Simulation summary

Within PBE, N₂OTiZr (Cc) is found to have an effective mass of electrons of 1.33 m_e.
NiO₆TiY₂ (P2₁/c) was studied in RPBE (remark: doubtful), where its effective mass of electrons equals 1.31 m_e.
Within PBEsol, AlAsGa₄P₃Sb (Cm) (remark: doubtful) is found to have an effective mass of electrons of 0.29 m_e.
CdMg₄O₅ (Immm) was studied in PBE+D3, where its effective mass of electrons equals 0.30 m_e.